[r²SCAN] KBa3NbO6 [R-3c]: highest lattice vibrational frequency = 655 cm⁻¹, average phonon frequency = 254 cm⁻¹, Θ_D from the first moment of the phonon DOS = 488 K, widest gap in the phonon density of states = 74 cm⁻¹, ZPE = 47.3 meV atom⁻¹, mass-specific isochoric heat capacity at 298 K = 0.368 J g⁻¹ K⁻¹